Computed values

Crystal, Space group, Method, Theoretical band gap of the insulating spin channel [eV]
monoclinic Y₃Np₂O₁₀, C2/m, r2SCAN, 2.49
trigonal Ba₃EuNb₂O₉, P3̄m1, r2SCAN, 3.47
CaCu3V4O12, R-3, r2SCAN+U, 1.27
orthorhombic NpPuS₃, Pnma, r2SCAN, 1.80
Ba3ScZr2O9, P-3m1, r2SCAN, 4.31
Ba3MgPt2O9, P-3m1, r2SCAN, 0.95
MgZn2Cr3O8, R-3m, r2SCAN+U, 4.04
cubic Ag₃Mn₄ZrO₁₂, Im3̄, r2SCAN+U, 2.30
KBa2Zn3F12, R-3m, r2SCAN, 6.11
monoclinic Na₂NiInO₄, P2/m, r2SCAN+U, 2.54
monoclinic Ca₂Mn₂O₅, Cm, r2SCAN+U, 3.41
tetragonal Ni₂TeO₆, P4₂/mnm, r2SCAN+U, 2.35
rhombohedral Rb₆(AsF₆)F₆, R3̄, r2SCAN, 5.28
cubic Co₂HfGe, Fm3̄m, r2SCAN, 1.47
Ni3PtO6, P21/c, r2SCAN+U, 2.21
rhombohedral uranium nitride bromide (UNBr), R3̄m, r2SCAN+rVV10, 2.36
CuPdAsO6, P-31c, r2SCAN, 2.08
orthorhombic KFeUS₃, Cmcm, r2SCAN, 2.52
orthorhombic Ba₂MnAlTe₅, Cmc2₁, r2SCAN+rVV10, 1.45
rhombohedral Rb₄U₃PuSe₈, R3̄m, r2SCAN+rVV10, 2.92
rhombohedral K₄Pu₃HfTe₈, R3̄m, r2SCAN+rVV10, 1.69
Eu5Sn3S12, Pmc21, r2SCAN, 1.23
NiV9O15, P-1, r2SCAN+U, 3.30
tetragonal Ba₄Sc₃O₁₀, I4/mmm, r2SCAN, 4.86
monoclinic Ni₃Co₃Te₂O₁₆, Cm, r2SCAN+U, 2.02
monoclinic Ba₂AcRhO₆, C2/m, r2SCAN, 2.88
LiTl3Mn2Br9, P-3m1, r2SCAN+U+rVV10, 3.57
Li3Cu4F12, Im-3, r2SCAN, 5.47
NpAm6O12, R-3, r2SCAN+U, 4.20
Ce8TaS17, C2/m, r2SCAN, 0.62
rhombohedral SrLaFe₂O₆, R32, r2SCAN+U, 1.93
rhombohedral Li₄Pu₃ZrS₈, R3̄m, r2SCAN, 2.56